Calculated properties

InGa2BP4 [#160] by PBEsol => B0 87 GPa
ordered Mg0.5Cd0.5CN2 [#166] by r2SCAN => B0 102 GPa